Calculated properties

Crystal	Symmetry	Case	Method	Result
Nb8In	I4/mmm	(110) surface, 13.9 Å film	PBEsol	density of states within about 0.2 eV of the Fermi energy 1.154 states/eV per atom
tetragonal Zr3RuFe2	P4/mmm, No. 123	(101) surface, 6.0 Å thick film	r²SCAN	density of states within about 0.2 eV of the Fermi energy 0.702 states/eV per atom; spin polarization near the Fermi level -16.92 %; maximum local spin moment 2.905 Bohr magnetons